Computed values

GGA-PBEsol gives monoclinic Ba₄PI₄Br (space group C2/m, No. 12) (-1.6% (100) biaxial strain) a theoretical lowest direct bandgap of 1.466 eV.
vdW-DF3-opt2 gives HfNi5Al4 (space group P4/mmm) an electronic density of states near the Fermi level (within about 0.2 eV) of 0.595 states/eV per atom.
LDA gives rhombohedral SnGe₄Se₄Te (space group R3m, No. 160) (remark: doubtful: it includes the strain energy of another functional's geometry) a formation energy per atom of -0.20 eV/atom.
WC predicts that cubic perovskite barium zirconium oxide has a maximum zone-centre vibrational frequency of the computational cell of 801.1 cm^-1.
r²SCAN gives orthorhombic Ta₂PtPd (space group Cmmm, No. 65) (+1.5% (001) biaxial strain) (remark: doubtful) a strain-induced change in total energy of 10.96 meV/atom.
r²SCAN gives hexagonal TaCu₂ (space group P6/mmm, No. 191) a mean atomic volume of 13.5 Å³/atom.
HSE06 gives cubic BaMg₃Te₄ (space group Pm-3m, No. 221) (remark: doubtful: the cell and its end members may not have kept one structure) an enthalpy of mixing ΔH_mix from the Fm-3m end members BaTe and MgTe of 239.9 meV/atom.
LDA gives K2AgCuTe2 (space group P-6m2) a theoretical lowest direct bandgap of 0.244 eV.
r²SCAN predicts that trigonal Mn₂Fe₇ (space group P-31m, No. 162) (remark: not the ground state; doubtful: the cells may be in different spin or electronic states, so their differences needn't come from the stated change) has an average Mn-site bond length (12 nearest neighbors) of 2.419 angstrom.
GGA-PBEsol predicts that cubic VSi (space group P2₁3, No. 198) (constrained to the WSi lattice) has a room-temperature resistivity of 34.4 micro-ohm cm.
GGA-PBEsol predicts that monoclinic Cs₂SrMg₂S₄ (space group C2/m, No. 12) (+1.6% (001) biaxial strain) has a theoretical lowest direct bandgap of 2.657 eV.
GGA-PBEsol predicts that anti-Ruddlesden–Popper Ca₄As₂O has a mean atomic volume of 22.1 Å³/atom.
r²SCAN gives orthorhombic PdGeTe (space group Pmn2₁, No. 31) a mean atomic volume of 21.8 Å³/atom.
HSE06+D3(BJ) predicts that rhombohedral Ca₂LaN₂ (space group R-3m, No. 166) has a frequency of the lowest Γ-point optical mode (negative values denote imaginary frequencies) of 60.65 cm^-1.
r²SCAN predicts that anti-CdI2-type ditantalum carbide has a frequency of the lowest Γ-point optical mode (negative values denote imaginary frequencies) of 123.5 cm^-1.
GGA-PBEsol predicts that orthorhombic CuSi (space group Immm, No. 71) has a frequency of the lowest Γ-point optical mode (negative values denote imaginary frequencies) of 92.32 cm^-1.
HSE06 predicts that orthorhombic AlNbO₄ (aluminum orthoniobate) (space group Cmmm, No. 65) has a theoretical lowest direct bandgap of 3.054 eV.
r²SCAN gives trigonal Mg₂Hg₂SSe₃ (space group P3m1, No. 156) (-2% (10-10) biaxial strain) (remark: without LO-TO splitting) a highest-frequency Γ mode without LO–TO splitting of 354 cm^-1.
GGA-PBEsol predicts that orthorhombic Ti₂Ga₃N₅ (space group Imm2, No. 44) (constrained to the Sc₂Ga₃N₅ lattice) (remark: without LO-TO splitting) has a highest-frequency Γ mode without LO–TO splitting of 589 cm^-1.
r²SCAN gives Sn6Si3Ge (space group R3m) (+1% uniaxial strain along [11-20], other dimensions held) a frequency of the lowest Γ-point optical mode (negative values denote imaginary frequencies) of 32.43 cm^-1.
GGA-PBEsol gives orthorhombic CsLiTa₂O₆ (space group Pmm2, No. 25) an ε(0) of 48.7.
optB88-vdW predicts that monoclinic ordered CdS₀.₂₅Te₀.₇₅ (space group Cm, No. 8) has a mean atomic volume of 32.6 Å³/atom.
GGA-PBEsol gives Cd5HgSSe5 (space group R3) a formation energy per atom of -0.52 eV/atom.
MACE-MPA-0 (machine-learned potential) gives orthorhombic Ca₂SiO₄ (calcium orthosilicate) (space group Fddd, No. 70) a frequency of the lowest Γ-point optical mode (negative values denote imaginary frequencies) of 114.3 cm^-1.
GGA-PBEsol gives tetragonal Y₂IrNiB₂N₂ (space group P-4m2, No. 115) a mean atomic volume of 11.8 Å³/atom.
PET-OMAD-S (machine-learned potential) predicts that monoclinic Li₂LaBiTe₄ (space group P2/m, No. 10) (remark: without LO-TO splitting) has a highest-frequency Γ mode without LO–TO splitting of 240 cm^-1.
LDA predicts that monoclinic TlSbF₆ (thallium(I) hexafluoroantimonate) (space group C2/m, No. 12) (remark: doubtful: it includes the strain energy of another functional's geometry) has a formation energy per atom of -2.38 eV/atom.
MACE-MPA-0 (machine-learned potential) predicts that monoclinic Sr₃LaO₄ (space group C2/m, No. 12) has a bulk modulus B0 of 70 GPa.
HSE03 gives rhombohedral Al₅N₂As₃ (space group R3m, No. 160) a theoretical bandgap energy of 0.00 eV.
r²SCAN predicts that monoclinic K₃In₂I₅ (space group C2/m, No. 12) has a mean atomic volume of 44.0 Å³/atom.
HSE06 predicts that orthorhombic ordered Zr₀.₅Ti₀.₅Si₂ (space group Amm2, No. 38) (remark: doubtful: it includes the strain energy of another functional's geometry) has a formation energy per atom of -0.64 eV/atom.
BEEF-vdW predicts that tetragonal BaZnGa₂Ge (space group I-4m2, No. 119) has a formation energy per atom of -0.37 eV/atom.